Computed values

Crystal, Space group, Case, Method, Quadrupole coupling eQVzz/h of ⁷⁵As [MHz], Net spin on the atom (in its Voronoi cell) [electrons]
zinc-blende GaAs, F-43m, "P on Ga's site, charge +1, spin 1/2, about C3v symmetry, nucleus: As with 4 Ga at 2.45 to 2.46 Å, 3.99 Å from the atom with the most spin, mean of 6 alike", DD-PBE0 on HSE06 geometries, 9.30, 0.012